Calculated properties

r2SCAN gives Nb segregated at the Σ7 (21-30)[0001] symmetric tilt grain boundary in hcp Ru (solute on the roomiest Ru site, 0.61 nm² of boundary per solute atom) (remark: this method missed its lab check) a ΔE_seg (bulk Ru substitutional reference, negative = exothermic segregation) of -1.15 eV.